DFT results

According to r2SCAN meta-GGA, an O atom (bonded to 2 In and 2 Zn; 3.84 Å from the defect) at interstitial H (charge -1; as a hydroxyl; nearest metals Zn at 2.3 Å, Ga at 2.5 Å, Zn at 2.6 Å, In at 2.8 Å and Zn at 2.9 Å) in amorphous oxide with a metal composition of In:Ga:Zn = 4:2:3 (remark: not checked against measurements; a learned potential made the glass; it may ionize in a larger cell; metals trap two of the electrons, and in HSE06 such forms are almost never as stable as charge +1; includes a lasting rearrangement of the glass; without the cell's charged background, about 0.2 eV higher per unit of positive charge; with the core hole its sign may differ) has an initial-state O 1s core-level shift (CLS) from the mean O binding energy in the defect-free film of 0.26 eV and an initial-state contribution to the O 1s binding energy shift, referenced to the same atom with no defect present of 0.00 eV.
At the r2SCAN meta-GGA level, an N dangling bond (backed by two Si) with added H near the interface of SiO2 on Si3N4 (model 2) (1.2 Å into the amorphous Si3N4 from interface 2) (remark: one site in one model; shallow levels aren't counted; a lower structure may be missing) shows a thermodynamically stable charge state for all Fermi levels in the gap of amorphous Si₃N₄ of 0.00 e.
At the transition-state theory on optB88-vdW//r2SCAN+rVV10 (no better than guessing on published processes) level, the initial uptake of (cyclopentadienyl)tris(dimethylamido)hafnium after the inhibitor butanethiol (100 Pa; a layer with a one-molecule gap in each cell wherever it stays) on pristine Cu(111) compared to a-SiO₂ with a surface OH density of 4.1 per nm² (precursor at 10 Pa) (remark: r2SCAN+rVV10 missed its lab check on sticking probabilities; first steps on ideal surfaces, not a film's selectivity; one patch of a glass that a learned potential made; the slab has a lower form; this approach missed its lab check on selectivity; uptake on Cu(111) is rough) shows a log10 of the relative uptake rate on Cu(111) versus SiO₂ at 150 °C of -23.4 and a log10 of the relative uptake rate on Cu(111) versus SiO₂ at 250 °C of -20.2.
At the r2SCAN on r2SCAN+rVV10 geometries level, an unsupported (101) nanosheet comprising 6 cationic layers of t-HfO₂ (P42/nmc) (indexed on a 3.6 × 3.6 × 5.2 Å cell, bare, doped with 2 N for O and 1 O vacancy per 45 Å² cell, dopants in the outermost cation layer) (remark: not checked against measurements; the doped film is only metastable) shows a nitrogen doping energy ΔE for film + NH₃ → doped film + H₂O of 2.592 eV per N and a change in E_vac(dopant side) − E_vac(far side) due to doping of 0.30 eV.
At the r2SCAN+rVV10//rev-vdW-DF2 level, AlH(CH₃)₂F(ads) → AlH(CH₃)F(ads) + CH₃(ads) on Al₃Ta(110) with Al termination (remark: the same calculation in rev-vdW-DF2 missed its lab check) shows a reaction barrier measured from the adsorbed reactant of 0.75 eV.
According to DFT (PBEsol), V_Si-mediated Sn_Si diffusion in 4H-silicon carbide (path: the lowest for long-range travel within one plane, charge 0) (remark: a rival form or path lies close; the supercell may bias an open shell's anisotropy; not checked against measurements) has a lowest eigenvalue of the saddle-point elastic dipole tensor relative to the orientation-averaged ground state (positive for lattice expansion) of 3.8 eV, a second-largest eigenvalue of the migration dipole tensor P_sad − ⟨Pgs⟩, ground state averaged over its orientations, positive sign for dilation of 9.2 eV and a maximum eigenvalue of the elastic dipole difference P_saddle − ⟨Pgs⟩, with ⟨ ⟩ the average over orientations (positive = expansive) of 33.2 eV.
At the B3LYP-D4/C-PCM with no outer waters level, [Ru(NH₃)₂(OH)(H₂O)₃]+ in water (octahedral, singlet) shows a harmonic frequency of the highest-energy normal mode of 3823 cm-1.
At the DFT (PBEsol) level, the band of the wag of SiH2 bonded to Ge and Si (one mode per cell) at the reacting site before the step SiH2* → SiH* + H* (bridging neighbouring atoms of two dimers in one row (Si and Ge)) on otherwise clean Si(001)-2×1 (2.4 nm² cell) shows a band position (harmonic approximation) of 603 cm-1.
According to ωB97M-V/SMD//B3LYP-D4 with no outer waters, PbF₂(OH)⁻ (aq) (trigonal pyramidal, singlet) has a partial charge on Pb from IAO population analysis of 1.24 e, a mean q_IAO per F ligand of -0.77 e, an IAO charge on the hydroxide ligand of -0.69 e and a highest IAO charge on any H atom of 0.362 e.
According to r2SCAN meta-GGA, bcc Mo(411) with a flat, clean surface (primitive surface cell) has a top interlayer relaxation Δd12 (negative = contraction) of -12.1 %.
According to DFT (PBEsol), brittle cleavage parallel to the (100) crystallographic plane of Fe (iron) (space group Im3̄m, no. 229) (cut between atomic planes 1.39 Å apart) has an unrelaxed separation energy at an opening displacement of 1.4 Å of 4.323 J/m2, an unrelaxed separation energy at an opening displacement of 1.9 Å of 5.133 J/m2, an unrelaxed separation energy at an opening displacement of 2.6 Å of 5.764 J/m2, an unrelaxed separation energy at an opening displacement of 3.6 Å of 6.111 J/m2 and an energy per unit area to pull the two halves far apart without relaxation of 6.213 J/m2.
At the PBEsol on r2SCAN geometries level, interstitial Ru diffusion in Ta₂N (ditantalum nitride) (space group P3̄1m, no. 162) (remark: not checked against measurements; a lower, disordered structure isn't counted) shows an activation energy for migration within the (001) plane of 0.63 eV, a migration energy for three-dimensional diffusion of 1.49 eV and a dissolution energy of Ru at the rate-limiting saddle point (reference: bulk ruthenium) of 7.45 eV.
According to HISS, hydrogen interstitial close to the amorphous Al₂O₃/amorphous InGaZn₄O₇ interface (4.0 Å into the amorphous Al2O3 from interface 1, bonded to 1 O at charge +1, bonded to 2 Al at charge -1) (remark: one site in one model; one charge is only metastable; the same calculation in HSE06 missed its lab check) has a thermodynamic charge-state transition energy (+1/-1) measured from the valence band top of amorphous InGaZn₄O₇ of 4.35 eV.
At the ωB97M-V//ωB97X-D3(BJ) level, the gas-phase dissociative ionization e⁻ + AuCl(CNMe) → Au(CNMe)⁺ + Cl + 2 e⁻ (CNMe: methyl isocyanide) (remark: not checked against measurements) shows a thermochemical reaction threshold ΔE(0 K) of 10.98 eV.
According to r2SCAN on r2SCAN+rVV10 geometries, a surface Ir atom (bonded to 9 Ir, and to Cl and Al of the adsorbate; 0.1 Å above the adsorbate-free surface's top heavy atom) beside intact adsorbed AlMe2Cl on bare Ir(111) slab (coverage 0.98 per nm²) (remark: partly dissociated, with a bond stretched by over 18%) has an Ir Bader charge (ground state) of 0.03 e and an atoms-in-molecules (AIM) charge on Ir with the core vacancy present and its charge counted of -0.12 e.
At the ωB97M-V without VV10//ωB97X-D3(BJ) level, gaseous Ru(acac)2(CO)2 (name: bis(acetylacetonato)dicarbonylruthenium) (remark: not checked against measurements) shows a static isotropic electronic polarizability α_iso of 30.7 Å3.
According to LAK on r2SCAN geometries, an O atom (bonded to 2 In and 2 Zn at 1.99 to 2.16 Å) in amorphous InGaZnO4 of low density (5.24 g/cm³) (defect-free, quenched sample 2) (remark: such values missed their lab check; a learned potential made the glass) has a ¹⁷O quadrupolar coupling constant C_Q of -2.43 MHz.
According to PBE0-D3(BJ)//ωB97X-D3(BJ), gaseous WF5(OtBu) (name: (tert-butoxo)pentafluorotungsten) (remark: not checked against measurements; the ion is at best metastable) has an ionization energy (adiabatic) of 10.30 eV.
According to binary-encounter-Bethe (BEB) theory on Hartree-Fock orbitals with an ωB97M-V threshold, gaseous Nb(NH2)2 (name: diamidoniobium) (remark: not checked against measurements; Hartree-Fock's electronic state may differ from DFT's) has a total ionization cross section at an incident electron energy of 50 eV of 10.6 Å², a total ionization cross section at an incident electron energy of 70 eV of 11.0 Å², a total ionization cross section at an incident electron energy of 100 eV of 10.6 Å², a total ionization cross section at an incident electron energy of 200 eV of 8.34 Å², a total ionization cross section at an incident electron energy of 500 eV of 4.89 Å² and a total ionization cross section at an incident electron energy of 1000 eV of 2.97 Å².
At the rev-vdW-DF2 on r2SCAN+rVV10 geometries level, lone zinc atom on a free-standing one-layer GaSe membrane with one missing Se atom in the top face (remark: not checked against measurements; a lower state that displaces an atom of the sheet isn't counted) shows a trans-sheet penetration energy barrier measured from the deepest adsorption or binding site of 1.40 eV.
At the LAK on r2SCAN geometries level, an O atom (bonded to 3 In; 3.69 Å from the defect) at interstitial H (charge -1; as a hydroxyl; nearest metals Zn at 2.5 Å, In at 2.6 Å, Ga at 2.6 Å, Zn at 2.6 Å and Zn at 2.7 Å) in amorphous oxide with a metal composition of In:Ga:Zn = 2:1:2 (remark: such values missed their lab check; a learned potential made the glass; it may ionize in a larger cell; metals trap two of the electrons, and in HSE06 such forms are almost never as stable as charge +1) shows a ¹⁷O quadrupolar coupling constant C_Q of 5.79 MHz.
According to RPBE//r2SCAN+rVV10, α-quartz SiO₂(0001) with an initial geminal silanol density of 9.7 OH nm⁻², following HCl adsorption at 0.7 nm⁻² (1.44 nm² cell) has a shift of the vacuum level from the unmodified surface, relative to the potential deep in the slab of 0.14 eV.
At the LAK + Boltzmann transport with a constant mean free path level, L12 Mg₃In (space group Pm3̄m, no. 221) (r2SCAN structure) (remark: not checked against measurements) shows a transverse orbital magnetoresistance Δρ/ρ at Bλ = 100 T nm (averaged over three axes) of 2.4 %, a transverse orbital magnetoresistance Δρ/ρ at Bλ = 1000 T nm (averaged over three axes) of 47 %, a longitudinal orbital MR ratio [ρ(B) − ρ(0)]/ρ(0) at Bℓ = 100 T nm, three-axis mean of 1.7 % and a longitudinal orbital MR ratio [ρ(B) − ρ(0)]/ρ(0) at Bℓ = 1000 T nm, three-axis mean of 29 %.
At the r2SCAN+rVV10 level, a free-standing (001) slab of monoclinic (P21/c) ZrO₂ with 2 cation layers (with 2 × (O replaced by 2 F) on each face per 27 Å² cell) (remark: not checked against measurements) shows a CN_eff (cation layer 1 from the surface, two-face average) of 6.5.
According to r2SCAN+rVV10, a substrate-free Hf₀.₅Zr₀.₅O₂ film 6 cation layers thick, cut parallel to the (100) plane of the antipolar Pbca crystal (indexed on a 10.0 × 5.2 × 5.1 Å cell, Hf and Zr in alternate planes, 2×1 cell, bare) (remark: not checked against measurements) has a vertical distance from cation layer 1 to cation layer 2, counted from the surface and averaged over the upper and lower faces of 2.435 Å, a vertical distance from cation layer 2 to cation layer 3, counted from the surface and averaged over the upper and lower faces of 2.683 Å and a vertical distance from cation layer 3 to cation layer 4, counted from the surface and averaged over the upper and lower faces of 2.329 Å.
According to HSE06 hybrid DFT, Pca2₁ Hf₀.₇₅Zr₀.₂₅O₂ with 6.25% Sr on cation sites, compensated by vacancies on 3.12% of O sites (stress-free, one quasi-random Hf23Zr7Sr2O62 cell) (remark: not checked against measurements) has a Hill average of the bulk modulus, KH of 196 GPa and a VRH shear modulus of 99 GPa.
According to r2SCAN on r2SCAN+rVV10 geometries, intact adsorbed Ru(EtCp)2 on clean (110)-oriented NiAl surface (coverage 1.08 per nm²) has a work function of the adsorbate-covered surface of 4.18 eV.
According to PBEsol on r2SCAN+rVV10 geometries, anatase TiO2 with 1 Sr for Ti and 2 Ta for Ti in 16 formula units (lowest arrangement found, stress-free, space group C2, the ideal anatase cell's axes a ≤ b) (remark: not checked against measurements) has a site-averaged aa component of the Ta Born effective charge tensor of 8.04 e, an avg. Ta Born effective charge (BEC, bb component) of 8.04 e, an average c-axis Born charge of tantalum of 6.58 e, a site-averaged aa component of the Ti Born effective charge tensor of 6.19 e, an avg. Ti Born effective charge (BEC, bb component) of 6.19 e and an average c-axis Born charge of titanium of 5.44 e.
According to r2SCAN+rVV10, CH₄ on mono-H-terminated Ge(100)-(2×1), both dimer atoms carrying one H each (coverage 0.78 per nm², intact) (remark: not checked against measurements) has a binding energy to the surface (negative if bound) of -0.13 eV.
At the PBE0-D3(BJ) level, the gas-phase reaction SbH2(NEtMe) → SbH2(NHMe) + C2H4 (remark: not checked against measurements) shows a ΔH_298K for the reaction of 90.0 kJ/mol and an entropy of reaction, ΔS_rxn (T = 298 K, P = 1 bar) of 163 J/(mol K).
According to optB86b-vdW on r2SCAN geometries, Al diffusion by exchange with a vacancy in ZrB₂ (zirconium diboride) (space group P6/mmm, no. 191) (on Zr's site, paired with a vacancy of Zr) (remark: the same calculation in r2SCAN missed its lab check; may not be converged with the cell's size) has an activation energy of diffusion at a fixed vacancy concentration of 4.87 eV.
According to ωB97M-V/SMD//B3LYP-D4, the wet-etch step in which aqueous F⁻ breaks the Ti-O bond of the TiO₂ cluster model Ti(OH)₃-OTi(OH)₃ (3 further explicit waters, etchant at 1 mol/L, a path on which the metal first binds the new group) (remark: this method missed its lab check; the change with temperature is unreliable; the metal has fewer neighbors than in many solids, so may react far more easily than its film; the metal may hold too few waters; ωB97M-V's barriers on metals are below measured ones; forms with a further bridge, which can be much lower, were left out) has a ΔG‡(80 °C, largest rise from reactants or any earlier minimum) of 44.3 kJ/mol and a log10 of the pseudo-first-order Eyring rate constant per bond in s⁻¹ at 80 °C and 1 mol/L etchant of 6.3.